Computed values

When AlScZr2 in Pmm2 is calculated with PBEsol, the K_0 is 86 GPa.
We ran PBEsol on ordered Ta0.5Nb1.5Ti0.5Hf0.5Si2 in Pm and found that its volume per atom is 16 Å³ per atom.
We ran PBEsol on ZrRu6P4 in P-6m2 and found that its K_0 is 273 GPa.
We ran r2SCAN on AgZnVO4 in I-4 ((100)-plane biaxial strain: +0.8%) (remark: without LO-TO splitting) and found that its top zone-centre optical mode is 850 cm⁻¹.
When Mg3ZrRh4 in P4/mmm is calculated with PBEsol+DMFT, the long-time d-shell moment in the paramagnet (maximum over sites) is 0.044 μ_B, the maximum short-time (τ = 0) d-shell moment is 1.064 μ_B and the quasiparticle mass renormalization is 1.087.
When ordered ScOCl0.5I0.5 in P4mm is calculated with WC, the calculated lowest direct bandgap is 2.591 eV.
We ran PBEsol on Cs2SrZnBr6 in Fm-3m and found that its formation enthalpy is -1.7 eV atom⁻¹.
We ran PBEsol+D3 on Al3PSb2 in I-4m2 (at 3 GPa) and found that its calculated lowest direct bandgap is 0.793 eV.
We ran AM05 on CaAu4P2 in R-3m and found that its DOS near E_F (about ±0.2 eV) is 0.166 states/eV per atom.
We ran HSE06 on IrPtNi2Si2 in P4mm and found that its lowest Γ-point phonon frequency excluding acoustic modes (imaginary reported as negative) is 102.7 cm⁻¹.
When ordered In0.6Ga0.4P0.8Sb0.2 in Cm is calculated with r2SCAN, the harmonic average of the effective mass of holes over crystal directions is 0.151 mₑ, the maximum zone-centre phonon frequency ω_max of the modelled cell is 356.1 cm⁻¹ and the alloy formation enthalpy from the Cm parent compounds In5P4Sb and Ga5P4Sb is 2.986 meV atom⁻¹.
When Ti4W in R-3m is calculated with optB88-vdW, the DOS near E_F (about ±0.2 eV) is 1.310 states/eV per atom.
We ran MEAM (force field) on L11 PtCu in R-3m (at 3 GPa) and found that its volume per atom is 14 Å³ per atom.
We ran r2SCAN on ScTaAu8 in P4/m (remark: doubtful) and found that its alloy formation enthalpy from the I4/m parent compounds TaAu4 and ScAu4 is -24.16 meV atom⁻¹.
When CuHg2InTe4 in Cm is calculated with r2SCAN, the formation enthalpy is -0.3 eV atom⁻¹.
We ran optB88-vdW on chalcopyrite CuGaTe2 in I-42d (under uniaxial strain of +1.5% in the [001] direction) and found that its strain energy per atom is 1.355 meV atom⁻¹ and its longitudinal stress in uniaxial tension (+) or compression (−) is 0.622 GPa.